V_O with added S near the a-SiO$_{2}$/a-InGaZnO$_{4}$ interface (model 2), 0.4 Å from interface 1 on the amorphous SiO$_{2}$ side; HISS (remark: one site in one model; a metastable level in HSE06; the defect moves or rebonds away from this site; includes a wider rearrangement of the stack; the same calculation in HSE06 missed its lab check); transition level above valence band of amorphous InGaZnO4 (+2/+1): 2.07 eV
amorphous In-Ga-O with In:Ga = 2:1, O atom (bonded to 3 Ga; 2.66 Å from the defect) at an O vacancy holding two H (charge +2; as one H on metal and a hydroxyl; the missing O was bonded to 2 In and 2 Ga; nearest metals Ga at 1.8 Å, Ga at 1.9 Å, In at 2.7 Å, In at 3.2 Å and Ga at 3.5 Å); DFT-r2SCAN (remark: not checked against measurements; a learned potential made the glass; includes a lasting rearrangement of the glass; without the cell's charged background, about 0.2 eV higher per unit of positive charge; with the core hole its sign may differ); initial-state O 1s binding-energy shift (relative to its element's mean in the defect-free film): 0.58 eV; initial-state O 1s binding-energy shift (relative to the same atom without the defect): 0.16 eV
alpha-aluminium oxide, copper in an interstitial position adjacent to substitutional nitrogen on the oxygen site (Cu$_{i}$–N$_{O}$), charge +1, spin 1/2, about C1 symmetry, nucleus: Al with 5 O at 1.83 to 2.12 Å and 1 N at 1.88 Å, 2.8 Å from the atom with the most spin; PBEsol on HSE06 geometries (remark: the isotropic part lacks core polarization); isotropic ²⁷Al hyperfine coupling a: -6.97 MHz; axial ²⁷Al hyperfine coupling b (A∥ = a + 2b): 0.47 MHz
cobalt in P6$_{3}$/mmc, ledge along [1$\bar{2}$10] characteristic of vicinal planes tilted towards (10$\bar{1}$0) from the (10$\bar{1}$1) face, monolayer-high step on the unreconstructed (30$\bar{3}$2) vicinal surface, 12.5 Å wide terraces with closely spaced top two planes, edge termination second lowest in PBEsol energy, with 6-fold coordinated Co as its least coordinated atom; LDA on rescaled PBEsol geometries (remark: such dipoles came out smaller than the few measured ones); step dipole moment per period (positive if it lowers the work function): 0.216 D
one excess La atom in amorphous Si-rich silicon nitride (SiN) hydrogenated to 13 at.% H, charge state q = +2, electron chemical potential at midgap, average over the cells' most stable sites; HSE06 on r2SCAN geometries (remark: not checked against measurements; the glass is a bond-switching model; charge or spin leaves the guest in some cells); solution energy (against a free La atom): -3.82 eV
gaseous CH2ClBr, name: bromochloromethane; ωB97M-V//ωB97X-D3(BJ); Br 4p share of the extra electron's orbital in the fragmented anion: 98 %
zinc-blende indium(III) phosphide in F$\bar{4}$3m, hydrogen in an interstitial position (H$_{i}$), charge 0, spin 1/2, about C3v symmetry, nucleus: P with 4 In at 2.55 to 2.56 Å, 6.49 Å from the atom with the most spin, mean of 3 alike; r2SCAN on HSE06 geometries (remark: this charge is never the stable one; the isotropic part lacks core polarization); isotropic ³¹P hyperfine coupling a: 46.8 MHz; axial ³¹P hyperfine coupling b (A∥ = a + 2b): 5.12 MHz
[Fe(C$_{4}$H$_{14}$N$_{3}$)(OH)(H$_{2}$O)$_{3}$]3+ cation in aqueous media, octahedral, sextet, ligand bound by 2 amine N, protonated at amine N; ligand, in any protonation state: diethylenetriamine; ωB97M-V/SMD//B3LYP-D4 with 12 explicit outer waters; total intrinsic atomic orbital charge on the outer waters: 0.51 e
amorphous Ga-Zn-O with Ga:Zn = 1:5, Zn atom (bonded to 4 O; 3.18 Å from the defect) at an O vacancy holding one H (charge -1; as H on metal; the missing O was bonded to 2 Ga and 1 Zn; nearest metals Ga at 1.4 Å, Ga at 1.6 Å, Zn at 1.7 Å, Zn at 3.2 Å and Zn at 3.3 Å); LAK on r2SCAN geometries (remark: such values missed their lab check; a learned potential made the glass; it may ionize in a larger cell; metals trap two of the electrons, and in HSE06 such forms are almost never as stable as charge +1); quadrupole coupling C_Q of ⁶⁷Zn: 15.5 MHz
aqueous [TaO(C$_{6}$H$_{4}$O$_{2}$)(OH)$_{3}$]²⁻ ion, octahedral, singlet, ligand bound by 2 phenolic O; ligand, in any protonation state: catecholate; B3LYP-D4/C-PCM with 12 explicit outer waters; mean bond length from Ta to the ligand's phenolic O: 2.155 Å; mean bond length from Ta to oxo: 1.808 Å; mean bond length from Ta to hydroxide: 2.023 Å; number of hydrogen bonds donated to the outer waters: 3; number of hydrogen bonds accepted from the outer waters: 10
rhombohedral perovskite lanthanum aluminum oxide, substitutional nitrogen on the oxygen site adjacent to substitutional magnesium on the aluminum site (N$_{O}$–Mg$_{Al}$), charge-state-specific ground-state geometry; DD-r2SCAN (remark: rough, as the host's stress is far from linear; not checked against measurements); pressure coefficient of the transition level's height above the valence band (+3/+2): -4 meV/GPa; pressure coefficient of the transition level's depth below the conduction band (+3/+2): -4 meV/GPa
amorphous In-Zn-O with In:Zn = 5:1, In atom (bonded to 5 O; 2.77 Å from the defect) at interstitial H (charge +1; as a hydroxyl; nearest metals In at 2.6 Å, In at 2.8 Å, In at 2.9 Å, In at 2.9 Å and In at 3.1 Å); DFT-r2SCAN (remark: not checked against measurements; a learned potential made the glass; without the cell's charged background, about 0.2 eV higher per unit of positive charge; with the core hole its sign may differ); initial-state In 1s binding-energy shift (relative to its element's mean in the defect-free film): 0.33 eV; initial-state In 1s binding-energy shift (relative to the same atom without the defect): 0.14 eV